Crystal & Case & Method & Remark & Core-level W 4f binding-energy shift (relative to the same atom without the defect) [eV] \\
\hline
amorphous HfO2 between W(110) electrodes with 6.2 more O per nm² & W atom (bonded to 3 O at 2.07 to 2.29 Å and 6 W at 2.71 to 3.31 Å; bonded to the added O; in the electrode's outer plane) at interstitial O (1.3 Å outside the electrode's outer plane) in a stack & r²SCAN ΔSCF & atoms' shifts narrowly missed their lab check; one small model of the interface; the stack has a lower, rebuilt form; includes a wider rearrangement of the stack & 0.48 \\
amorphous SiO2 between W(110) electrodes with 1.8 more O per nm² & W atom (bonded to 1 O at 2.02 Å and 10 W at 2.67 to 3.21 Å; bonded to the added O; 4.4 Å into the electrode from the electrode's other outer plane) at interstitial O (3.6 Å into the electrode from the electrode's outer plane) in a stack & LAK ΔSCF on r²SCAN geometries & atoms' shifts narrowly missed their lab check; one small model of the interface; the stack has a lower, rebuilt form & 0.23 \\